Within ωB97M-V/SMD//B3LYP-D4, the first transition state in the aqueous cleavage of the Si-H bond of Si(OSiH3)(SiH3)2-H (a cluster model of silicon's native oxide) by HF (3 further explicit waters, etchant at 1 mol/L, associative path; at this point: Si-F forms and 2 H transfers) is found to have a WBI of the Si–H bond to the leaving group of 0.91, a charge of the central Si in Knizia's intrinsic atomic orbital scheme of 0.69 e, a net atomic charge of the leaving H from IAO population analysis of -0.16 e and a Wiberg bond order (WBO) of the forming silicon–fluorine bond of 0.27.
the intermediate in the aqueous cleavage of the Si-H bond of Si(OSiH3)3-H (a cluster model of silicon's native oxide) by H3PO4 (3 further explicit waters, etchant at 1 mol/L, associative path; at this point: adduct) was studied in ωB97M-V/SMD//B3LYP-D4, where its WBI of the Si–H bond to the leaving group equals 0.82, its charge of the central Si in Knizia's intrinsic atomic orbital scheme equals 1.62 e and its net atomic charge of the leaving H from IAO population analysis equals -0.23 e.
Within ωB97M-V/SMD//B3LYP-D4, the transition state in the aqueous oxidation of the Si-H bond of SiH(SiH3)2-H (a cluster model of silicon) by H2O2 with H3O⁺ (3 further explicit waters, etchant at 1 mol/L, its parts already together, one-step oxidation; at this point: Si-O forms, H-O forms, Si-H breaks, O-O breaks and 2 H transfers) (remark: probably too high, as this functional overestimates saddles with a long O-O bond) is found to have a WBI of the Si–H bond to the leaving group of 0.66, a charge of the central Si in Knizia's intrinsic atomic orbital scheme of 0.26 e, a net atomic charge of the leaving H from IAO population analysis of -0.02 e and a Wiberg bond order (WBO) of the forming silicon–oxygen bond of 0.12.
the intermediate in the aqueous cleavage of the Si-H bond of Si(GeH3)3-H (a cluster model of SiGe) by F⁻ (3 further explicit waters, etchant at 1 mol/L, associative path; at this point: adduct) was studied in ωB97M-V/SMD//B3LYP-D4, where its WBI of the Si–H bond to the leaving group equals 0.91, its charge of the central Si in Knizia's intrinsic atomic orbital scheme equals 0.44 e, its net atomic charge of the leaving H from IAO population analysis equals -0.14 e and its WBI(Si–F, new bond) equals 0.26.
the first transition state in the aqueous oxidation of the Si-H bond of Si(OH)F2-H by HO2⁻ (3 further explicit waters, etchant at 1 mol/L, multistep oxidation; at this point: Si-O forms) was studied in ωB97M-V/SMD//B3LYP-D4 (remark: the vibrations don't confirm a saddle), where its WBI of the Si–H bond to the leaving group equals 0.84, its charge of the central Si in Knizia's intrinsic atomic orbital scheme equals 1.80 e, its net atomic charge of the leaving H from IAO population analysis equals -0.22 e and its Wiberg bond order (WBO) of the forming silicon–oxygen bond equals 0.03.
the transition state in the aqueous cleavage of the Si-H bond of SiH2(SiH3)-H (a cluster model of silicon) by water (3 further explicit waters, in pure water, direct path with no adduct; at this point: Si-O forms, Si-H breaks and 4 H transfers) was studied in ωB97M-V/SMD//B3LYP-D4, where its WBI of the Si–H bond to the leaving group equals 0.58, its charge of the central Si in Knizia's intrinsic atomic orbital scheme equals 0.62 e, its net atomic charge of the leaving H from IAO population analysis equals -0.32 e and its Wiberg bond order (WBO) of the forming silicon–oxygen bond equals 0.44.
Within ωB97M-V/SMD//B3LYP-D4, the first transition state in the aqueous oxidation of the Si-H bond of Si(OH)-H on an edge of a ten-atom cage cut from silicon and capped with H, as on a (100) face (a cluster model of silicon) by H2O2 (3 further explicit waters, etchant at 1 mol/L, multistep oxidation; at this point: Si-O forms and H transfer) is found to have a WBI of the Si–H bond to the leaving group of 0.79, a charge of the central Si in Knizia's intrinsic atomic orbital scheme of 0.78 e, a net atomic charge of the leaving H from IAO population analysis of -0.25 e and a Wiberg bond order (WBO) of the forming silicon–oxygen bond of 0.33.
the second transition state in the aqueous oxidation of the Si-H bond of Si(BH3⁻)(SiH3)(OH)-H (a cluster model of silicon with boron) by HO2⁻ (3 further explicit waters, etchant at 1 mol/L, multistep oxidation; at this point: H-O forms, Si-H breaks, O-O breaks and H transfer) was studied in ωB97M-V/SMD//B3LYP-D4 (remark: continuum solvation is poor at so high a charge), where its WBI of the Si–H bond to the leaving group equals 0.57, its charge of the central Si in Knizia's intrinsic atomic orbital scheme equals 0.97 e and its net atomic charge of the leaving H from IAO population analysis equals -0.23 e.
Within ωB97M-V/SMD//B3LYP-D4, the transition state in the aqueous cleavage of the Si-H bond of SiH(SiH3)2-H (a cluster model of silicon) by H3PO4 (3 further explicit waters, etchant at 1 mol/L, direct path with no adduct; at this point: Si-O forms, Si-H breaks and 2 H transfers) is found to have a WBI of the Si–H bond to the leaving group of 0.42, a charge of the central Si in Knizia's intrinsic atomic orbital scheme of 0.47 e, a net atomic charge of the leaving H from IAO population analysis of -0.28 e and a Wiberg bond order (WBO) of the forming silicon–oxygen bond of 0.41.
the second transition state in the aqueous cleavage of the Si-H bond of Si(SiH3)(OH)2-H (a cluster model of silicon) by HF2⁻ (3 further explicit waters, etchant at 1 mol/L, associative path; at this point: Si-H breaks and H transfer) was studied in ωB97M-V/SMD//B3LYP-D4, where its WBI of the Si–H bond to the leaving group equals 0.36, its charge of the central Si in Knizia's intrinsic atomic orbital scheme equals 1.46 e and its net atomic charge of the leaving H from IAO population analysis equals -0.34 e.
Within ωB97M-V/SMD//B3LYP-D4, the first intermediate in the aqueous cleavage of the Si-H bond of SiH(GeH3)F-H (a cluster model of SiGe) by OH⁻ (3 further explicit waters, etchant at 1 mol/L, associative path; at this point: adduct) is found to have a WBI of the Si–H bond to the leaving group of 0.89, a charge of the central Si in Knizia's intrinsic atomic orbital scheme of 0.96 e, a net atomic charge of the leaving H from IAO population analysis of -0.20 e and a WBI(Si–O, new bond) of 0.52.
the second transition state in the aqueous cleavage of the Si-H bond of Si-H at a corner of a ten-atom cage cut from silicon and capped with H, as on a (111) face (a cluster model of silicon) by F⁻ (3 further explicit waters, etchant at 1 mol/L, associative path; at this point: Si-H breaks) was studied in ωB97M-V/SMD//B3LYP-D4, where its WBI of the Si–H bond to the leaving group equals 0.08, its charge of the central Si in Knizia's intrinsic atomic orbital scheme equals 0.57 e and its net atomic charge of the leaving H from IAO population analysis equals -0.46 e.
the transition state in the aqueous cleavage of the Si-H bond of SiH(SiH3)2-H (a cluster model of silicon) by HF with H3O⁺ (3 further explicit waters, etchant at 1 mol/L, its parts already together, direct path with no adduct; at this point: Si-F forms, Si-H breaks and 3 H transfers) was studied in ωB97M-V/SMD//B3LYP-D4, where its WBI of the Si–H bond to the leaving group equals 0.44, its charge of the central Si in Knizia's intrinsic atomic orbital scheme equals 0.51 e, its net atomic charge of the leaving H from IAO population analysis equals -0.27 e and its Wiberg bond order (WBO) of the forming silicon–fluorine bond equals 0.36.
Within ωB97M-V/SMD//B3LYP-D4, the second transition state in the aqueous cleavage of the Si-H bond of Si(GeH3)2F-H (a cluster model of SiGe) by water (3 further explicit waters, in pure water, associative path; at this point: Si-H breaks and H transfer) is found to have a WBI of the Si–H bond to the leaving group of 0.37, a charge of the central Si in Knizia's intrinsic atomic orbital scheme of 1.06 e and a net atomic charge of the leaving H from IAO population analysis of -0.28 e.
the intermediate in the aqueous cleavage of the Si-H bond of Si(OSiH3)3-H (a cluster model of silicon's native oxide) by water (helped by ethylenediamine) (3 further explicit waters, etchant at 1 mol/L, associative path; at this point: adduct) was studied in ωB97M-V/SMD//B3LYP-D4, where its WBI of the Si–H bond to the leaving group equals 0.79, its charge of the central Si in Knizia's intrinsic atomic orbital scheme equals 1.61 e and its net atomic charge of the leaving H from IAO population analysis equals -0.25 e.
Within ωB97M-V/SMD//B3LYP-D4, the intermediate in the aqueous cleavage of the Si-H bond of SiH(SiH3)2-H (a cluster model of silicon) by HF2⁻ (2 further explicit waters, etchant at 1 mol/L, associative path; at this point: adduct) is found to have a WBI of the Si–H bond to the leaving group of 0.78, a charge of the central Si in Knizia's intrinsic atomic orbital scheme of 0.39 e, a net atomic charge of the leaving H from IAO population analysis of -0.27 e and a WBI(Si–F, new bond) of 0.24.
Within ωB97M-V/SMD//B3LYP-D4, the transition state in the aqueous oxidation of the Si-H bond of SiH3-H by peracetic acid (3 further explicit waters, etchant at 1 mol/L, one-step oxidation; at this point: Si-O forms, H-O forms, Si-H breaks, O-O breaks and H transfer) is found to have a WBI of the Si–H bond to the leaving group of 0.61, a charge of the central Si in Knizia's intrinsic atomic orbital scheme of 0.77 e, a net atomic charge of the leaving H from IAO population analysis of -0.20 e and a Wiberg bond order (WBO) of the forming silicon–oxygen bond of 0.52.
the first transition state in the aqueous cleavage of the Si-H bond of Si(SiH3)F2-H (a cluster model of silicon) by HF (3 further explicit waters, etchant at 1 mol/L, associative path; at this point: Si-F forms and H transfer) was studied in ωB97M-V/SMD//B3LYP-D4, where its WBI of the Si–H bond to the leaving group equals 0.89, its charge of the central Si in Knizia's intrinsic atomic orbital scheme equals 1.32 e, its net atomic charge of the leaving H from IAO population analysis equals -0.18 e and its Wiberg bond order (WBO) of the forming silicon–fluorine bond equals 0.11.
Within ωB97M-V/SMD//B3LYP-D4, the intermediate in the aqueous cleavage of the Si-H bond of Si(SiH3)(NH2)(OH)-H (a cluster model of silicon with nitrogen) by HF (3 further explicit waters, etchant at 1 mol/L, associative path; at this point: adduct) is found to have a WBI of the Si–H bond to the leaving group of 0.78, a charge of the central Si in Knizia's intrinsic atomic orbital scheme of 1.28 e, a net atomic charge of the leaving H from IAO population analysis of -0.28 e and a WBI(Si–F, new bond) of 0.49.
Within ωB97M-V/SMD//B3LYP-D4, the second transition state in the aqueous cleavage of the Si-H bond of Si(GeH3)2(OH)-H (a cluster model of SiGe) by HF2⁻ (3 further explicit waters, etchant at 1 mol/L, associative path; at this point: Si-H breaks and 2 H transfers) is found to have a WBI of the Si–H bond to the leaving group of 0.35, a charge of the central Si in Knizia's intrinsic atomic orbital scheme of 1.09 e and a net atomic charge of the leaving H from IAO population analysis of -0.32 e.
Within ωB97M-V/SMD//B3LYP-D4, the first transition state in the aqueous cleavage of the Si-H bond of SiH(GeH3)2-H (a cluster model of SiGe) by HF (3 further explicit waters, etchant at 1 mol/L, associative path; at this point: Si-F forms and 2 H transfers) is found to have a WBI of the Si–H bond to the leaving group of 0.91, a charge of the central Si in Knizia's intrinsic atomic orbital scheme of 0.57 e, a net atomic charge of the leaving H from IAO population analysis of -0.17 e and a Wiberg bond order (WBO) of the forming silicon–fluorine bond of 0.27.
the first intermediate in the aqueous cleavage of the Si-H bond of Si(GeH3)F2-H (a cluster model of SiGe) by OH⁻ (3 further explicit waters, etchant at 1 mol/L, associative path; at this point: adduct) was studied in ωB97M-V/SMD//B3LYP-D4, where its WBI of the Si–H bond to the leaving group equals 0.85, its charge of the central Si in Knizia's intrinsic atomic orbital scheme equals 1.36 e, its net atomic charge of the leaving H from IAO population analysis equals -0.23 e and its WBI(Si–O, new bond) equals 0.67.
aqueous-phase Si(GeH$_3$)(SiH$_3$)(OH)-H (pre-attack state, target bond denoted by the dash) was studied in ωB97M-V/SMD//B3LYP-D4, where its WBI of the Si–H bond to the leaving group equals 0.93, its charge of the central Si in Knizia's intrinsic atomic orbital scheme equals 0.74 e, its net atomic charge of the leaving H from IAO population analysis equals -0.14 e, its ε$_{HOMO}$ equals -9.177 eV and its LUMO energy level (E$_{LUMO}$, potentially a diffuse state) equals 0.840 eV.
the second transition state in the aqueous cleavage of the Si-H bond of SiF3-H by water (3 further explicit waters, in pure water, associative path; at this point: H transfer) was studied in ωB97M-V/SMD//B3LYP-D4, where its WBI of the Si–H bond to the leaving group equals 0.83, its charge of the central Si in Knizia's intrinsic atomic orbital scheme equals 1.78 e and its net atomic charge of the leaving H from IAO population analysis equals -0.25 e.
the first transition state in the aqueous oxidation of the Si-H bond of SiH2F-H by peracetic acid (3 further explicit waters, etchant at 1 mol/L, multistep oxidation; at this point: Si-O forms and H transfer) was studied in ωB97M-V/SMD//B3LYP-D4, where its WBI of the Si–H bond to the leaving group equals 0.90, its charge of the central Si in Knizia's intrinsic atomic orbital scheme equals 1.06 e, its net atomic charge of the leaving H from IAO population analysis equals -0.19 e and its Wiberg bond order (WBO) of the forming silicon–oxygen bond equals 0.26.
the first intermediate in the aqueous cleavage of the Si-H bond of Si(OH)3-H by OH⁻ (3 further explicit waters, etchant at 1 mol/L, associative path; at this point: adduct) was studied in ωB97M-V/SMD//B3LYP-D4, where its WBI of the Si–H bond to the leaving group equals 0.74, its charge of the central Si in Knizia's intrinsic atomic orbital scheme equals 1.63 e and its net atomic charge of the leaving H from IAO population analysis equals -0.34 e.
the third intermediate in the aqueous cleavage of the Si-H bond of Si(GeH3)F2-H (a cluster model of SiGe) by F⁻ (3 further explicit waters, etchant at 1 mol/L, associative path; at this point: adduct) was studied in ωB97M-V/SMD//B3LYP-D4, where its WBI of the Si–H bond to the leaving group equals 0.78, its charge of the central Si in Knizia's intrinsic atomic orbital scheme equals 1.44 e, its net atomic charge of the leaving H from IAO population analysis equals -0.29 e and its WBI(Si–O, new bond) equals 0.32.
the second transition state in the aqueous cleavage of the Si-H bond of Si(OH)-H on an edge of a ten-atom cage cut from silicon and capped with H, as on a (100) face (a cluster model of silicon) by F⁻ (3 further explicit waters, etchant at 1 mol/L, associative path; at this point: Si-H breaks and 2 H transfers) was studied in ωB97M-V/SMD//B3LYP-D4, where its WBI of the Si–H bond to the leaving group equals 0.23, its charge of the central Si in Knizia's intrinsic atomic orbital scheme equals 1.08 e and its net atomic charge of the leaving H from IAO population analysis equals -0.30 e.
Within ωB97M-V/SMD//B3LYP-D4, the transition state in the aqueous cleavage of the Si-H bond of SiH(SiH3)2-H (a cluster model of silicon) by water (no further explicit waters, etchant at 1 mol/L, direct path with no adduct; at this point: Si-O forms, Si-H breaks and H transfer) is found to have a WBI of the Si–H bond to the leaving group of 0.33, a charge of the central Si in Knizia's intrinsic atomic orbital scheme of 0.49 e, a net atomic charge of the leaving H from IAO population analysis of -0.35 e and a Wiberg bond order (WBO) of the forming silicon–oxygen bond of 0.48.
the second transition state in the aqueous cleavage of the Si-H bond of Si(SiH3)(OH)2-H (a cluster model of silicon) by water (3 further explicit waters, in pure water, associative path; at this point: Si-H breaks and H transfer) was studied in ωB97M-V/SMD//B3LYP-D4, where its WBI of the Si–H bond to the leaving group equals 0.38, its charge of the central Si in Knizia's intrinsic atomic orbital scheme equals 1.41 e and its net atomic charge of the leaving H from IAO population analysis equals -0.29 e.
Within ωB97M-V/SMD//B3LYP-D4, the first intermediate in the aqueous cleavage of the Si-H bond of Si(OSiH3)3-H (a cluster model of silicon's native oxide) by OH⁻ with N(CH3)4⁺ (3 further explicit waters, etchant at 1 mol/L, its parts already together, associative path; at this point: adduct) is found to have a WBI of the Si–H bond to the leaving group of 0.78, a charge of the central Si in Knizia's intrinsic atomic orbital scheme of 1.60 e and a net atomic charge of the leaving H from IAO population analysis of -0.25 e.
the second transition state in the aqueous oxidation of the Si-H bond of SiHF2-H by peracetic acid (3 further explicit waters, etchant at 1 mol/L, multistep oxidation; at this point: H-O forms, Si-H breaks, O-O breaks and H transfer) was studied in ωB97M-V/SMD//B3LYP-D4, where its WBI of the Si–H bond to the leaving group equals 0.56, its charge of the central Si in Knizia's intrinsic atomic orbital scheme equals 1.54 e and its net atomic charge of the leaving H from IAO population analysis equals -0.18 e.